DFT results

CH₃OH adsorbed on Mo(110) already carrying 8.9 Cl adatoms per square nanometre, cell cross-section 1.12 nm^2 by optB88-vdW//rev-vdW-DF2 (remark: the same calculation in rev-vdW-DF2 missed its lab check on clean surfaces; it binds differently on the clean surface) → change in adsorption energy from the clean surface (positive if weaker) 0.61 eV
alpha-Ga₂O₃ (R3̄c), Mg dopant on a Ga site (Mg_Ga), q = +1, defect density 1×10²⁰ cm⁻³, without phonon-carrier scattering by HSE06 (partly with r2SCAN force constants) + T-matrix and Boltzmann transport (remark: the same calculation in r2SCAN missed its lab check on dopants that give free carriers) → mean phonon-defect scattering rate from the mass change alone (1.5 THz) 0.099 ns⁻¹, mean phonon-defect scattering rate from the mass change alone (2 THz) 0.32 ns⁻¹, mean phonon-defect scattering rate from the mass change alone (3 THz) 1.8 ns⁻¹, mean phonon-defect scattering rate from the mass change alone (4 THz) 8.7 ns⁻¹, mean phonon-defect scattering rate from the mass change alone (6 THz) 36 ns⁻¹, mean phonon-defect scattering rate from the mass change alone (8 THz) 46 ns⁻¹
amorphous In-Zn-O with In:Zn = 2:1, O atom (bonded to 3 In and 1 Zn; 2.68 Å from the defect) at an O vacancy holding one H (charge -1; as H on metal; the missing O was bonded to 3 In; nearest metals In at 1.9 Å, In at 2.0 Å, In at 2.7 Å, Zn at 3.0 Å and Zn at 3.1 Å) by r2SCAN (remark: not checked against measurements; a learned potential made the glass; it may ionize in a larger cell; metals trap two of the electrons, and in HSE06 such forms are almost never as stable as charge +1; without the cell's charged background, about 0.2 eV higher per unit of positive charge; with the core hole its sign may differ) → initial-state O 1s binding-energy shift (relative to its element's mean in the defect-free film) 0.50 eV, initial-state O 1s binding-energy shift (relative to the same atom without the defect) 0.30 eV
TaN/o-Hf₀.₅Zr₀.₅O₂/TaN stack in short circuit ((001)-oriented Pca2_1 film, Ta-terminated (111) electrodes), 8 cation planes thick, ordered alloy, rock-salt TaN strained to fit the film, abrupt single-domain model, polarization counted from cubic fluorite, with 1 O removed for each outermost cation at its top interface, polarized toward the top interface by RPBE on r2SCAN+rVV10 geometries (remark: not checked against measurements; an electrode reconstructed; an electrode reconstructed in the reference capacitor) → shift of the top interface's electron barrier from the stoichiometric interface's -1.23 eV
4H polytype SiC(112̄0), adsorbed O coverage 7.5 nm⁻² on the initially clean surface, removal of one surface atom as SiO(g), 1.07 nm^2 surface supercell by rev-vdW-DF2//r2SCAN+rVV10 (remark: not checked against measurements; a rebuilt layer, which a real surface needn't reach; an upper bound) → removal energy (at the easiest site found, with any ligands taken from the surface) 5.17 eV
Σ51 (551)[1-10] symmetric tilt grain boundary in fcc Cu, T = 0 K, tension along the boundary normal with fixed in-plane cell, bicrystal of 48 sites, 2.5 Å wide at its narrowest, 12 Å boundary separation by PBEsol (remark: not checked against measurements; the boundary rearranged before its highest stress; too small to tell from the scatter between runs) → change in the ideal tensile strength from the perfect crystal's (that being pulled the same way in its smallest cell) -9.4 %
cubic ordered In₀.₇₅Al₀.₂₅As (P4̄3m), Ru dopant on an Al site (Ru_Al), ordered alloy by DD-RSH-CAM (remark: spin-orbit coupling matters here, and is left out; less sure for a partly filled d or f shell; a charge may not be stable) → transition level above valence band (0/-1) 1.04 eV, transition level below conduction band (0/-1) 0.11 eV
baddeleyite (ZrO₂), Ir dopant on a Zr site (Ir_Zr), net magnetization 1 μB (q = 0), 0 μB (q = -1) by DD-r2SCAN (remark: the host also self-traps holes; such values missed their lab check) → emission width at 0 K (hole capture at charge -1) 0.52 eV